At the PBEsol level, rhombohedral CuGdSTe (R$\bar{3}$m, No. 166) (-1% uniaxial strain along [0001]) shows a mean transverse strain of 0.326 %.
According to r2SCAN, orthorhombic AgCaLaS$_2$Se (Cmcm, No. 63) has a theoretical band gap of 2.1 eV.